DFT results

Compound  Space group  System  Method  Result
Ru2Y2Zn  Immm  +2.4% shear strain between [010] and [100]  DFT-PBEsol  lowest zone-center optical phonon frequency (negative if imaginary) 112.3 cm⁻¹
LaSeF (lanthanum fluoride selenide)  P6_3/mmc  -  DFT-PBEsol  lowest zone-center optical phonon frequency (negative if imaginary) 80.02 cm⁻¹; average κ_L at 300 K 5.147 W m⁻¹ K⁻¹; 300 K lattice thermal conductivity (LTC) transverse to the c axis 5.380 W m⁻¹ K⁻¹; lattice thermal conductivity parallel to c (300 K) 4.681 W m⁻¹ K⁻¹; average lattice thermal conductivity of the isotopically pure crystal at 300 K 5.269 W m⁻¹ K⁻¹
BiLuO3  R-3  -  DFT-r2SCAN  lowest zone-center optical phonon frequency (negative if imaginary) 97.96 cm⁻¹; direction-averaged optical dielectric constant 5.065; zero-frequency electronic refractive index (directional average) 2.251; n_e − n_o -0.060
AuO2Rb5Te  P4/mmm  on the lattice of Rb5AgO2Te  DFT-PBEsol  lowest zone-center optical phonon frequency (negative if imaginary) 43.61 cm⁻¹
HRhS2  Pmn2_1  +2% biaxial strain in the (010) plane, other dimensions held  r2SCAN+D3(BJ)  lowest zone-center optical phonon frequency (negative if imaginary) 92.14 cm⁻¹
As3Ga5InSb3  P3m1  -  PET-MAD-S 1.6 (machine-learned potential)  lowest zone-center optical phonon frequency (negative if imaginary) 30.45 cm⁻¹; average κ_L at 300 K 15.07 W m⁻¹ K⁻¹; 300 K lattice thermal conductivity (LTC) transverse to the c axis 17.28 W m⁻¹ K⁻¹; lattice thermal conductivity parallel to c (300 K) 10.64 W m⁻¹ K⁻¹; average lattice thermal conductivity of the isotopically pure crystal at 300 K 15.27 W m⁻¹ K⁻¹
AgCs4Cu3  Pmm2  +1% biaxial strain in the (001) plane  PET-OMat-S (machine-learned potential)  lowest zone-center optical phonon frequency (negative if imaginary) 19.38 cm⁻¹
As2GaInO8  P-1  on the lattice of InGaSb2O8  DFT-r2SCAN  lowest zone-center optical phonon frequency (negative if imaginary) -65.80 cm⁻¹